Within HSE06 hybrid DFT, the (110) facet of tetragonal Nb₅Ru intermetallic (P4/mmm) (slab thickness = 6.8 Å) (remark: doubtful: it includes the strain energy of another functional's geometry) is found to have a specific surface energy of 2.59 J/m^2. Within HSE06 hybrid DFT, the (010) facet of monoclinic TiV₄Cr intermetallic (C2/m) (slab thickness = 8.3 Å) (remark: doubtful: it includes the strain energy of another functional's geometry) is found to have a specific surface energy of 2.39 J/m^2. The (001) surface of V4SbSe8 (F-43m) (5.1 Å film) was studied in r2SCAN meta-GGA, where its specific surface energy equals 0.20 J/m^2. monoclinic barium rhodium silicide BaRh₂Si₂(010) (P2₁/c) (slab thickness = 10.0 Å) was studied in HSE06 hybrid DFT (remark: doubtful: it includes the strain energy of another functional's geometry), where its specific surface energy equals 1.29 J/m^2. Within HSE06 hybrid DFT, tetragonal lithium calcium arsenide LiCaAs(100) (P4/nmm) (slab thickness = 10.5 Å) is found to have a specific surface energy of 0.92 J/m^2. The (010) facet of orthorhombic MgZn₆Ga₂ intermetallic (Immm) (slab thickness = 11.1 Å) was studied in SevenNet-0 (machine-learned potential), where its specific surface energy equals 0.77 J/m^2. The (100) facet of monoclinic YIr₃ intermetallic (C2/m) (slab thickness = 12.9 Å) was studied in r2SCAN+rVV10, where its specific surface energy equals 2.43 J/m^2. The (010) surface of Ba2GeBi2 (C2/m) (9.2 Å film) was studied in DFT-LDA (remark: doubtful: it includes the strain energy of another functional's geometry), where its specific surface energy equals 0.63 J/m^2. tetragonal BaMn₂PAs(100) (I4mm) (slab thickness = 7.6 Å) was studied in r2SCAN meta-GGA (remark: doubtful: it includes the strain energy of another functional's geometry), where its specific surface energy equals 0.98 J/m^2. orthorhombic yttrium molybdenum nitride YMoN₃(100) (Ama2) (slab thickness = 5.6 Å) was studied in r2SCAN+SOC (remark: doubtful: it includes the strain energy of another functional's geometry), where its specific surface energy equals 1.45 J/m^2. The (110) surface of Sc3Zn2Ga (P4/mmm) (9.3 Å film) was studied in r2SCAN+SOC, where its specific surface energy equals 1.42 J/m^2. Within SevenNet-l3i5 (machine-learned potential), the (100) surface of BaMnP (P4/nmm) (3.8 Å film) is found to have a specific surface energy of 0.65 J/m^2. The (100) surface of LaRuCoB2 (I-4m2) (11.3 Å film) was studied in HSE06 hybrid DFT (remark: doubtful: it includes the strain energy of another functional's geometry), where its specific surface energy equals 2.34 J/m^2. The (010) facet of monoclinic SrZn₂Sn₂ intermetallic (P2₁/m) (slab thickness = 6.8 Å) was studied in r2SCAN meta-GGA, where its specific surface energy equals 0.67 J/m^2. Within DFT (PBEsol), the (110) surface of Y3NbRu4 (P4/mmm) (4.6 Å film) is found to have a specific surface energy of 1.55 J/m^2. Within HSE06 hybrid DFT, monoclinic tungsten diphosphide(110) (C2/m) (slab thickness = 8.7 Å) (remark: doubtful: it includes the strain energy of another functional's geometry) is found to have a specific surface energy of 1.53 J/m^2.